* 4H-silicon carbide (P6_3mc, no. 186), Ag at the C position (AgC), 4H host, defect with net charge +3 on the hexagonal carbon lattice site: PBEsol (partly with r²SCAN force constants) + T-matrix (remark: not checked against measurements; the defect's scattering is probably a little low; a weak resonance can come from the cell's size; from a small supercell, whose images affect the defect strongly) resonant phonon-scattering frequency 1.7 THz